Computed values

Task: estimate the r2SCAN+SOC result for Mo2Ru3RhSi2 in No. 107.
Answer: formation energy per atom -0.43 eV atom⁻¹

Q: What does MS-PBEl give for Ta2Pd in No. 129?
A: The formation energy per atom is -0.28 eV atom⁻¹.

Task: estimate the DFT (LDA) result for CuAuSn in No. 129.
Answer: formation energy per atom 0.01 eV atom⁻¹

Q: What does r2SCAN+rVV10 give for Sr2Ni4Si3Ge in No. 38?
A: The formation energy per atom is -0.57 eV atom⁻¹.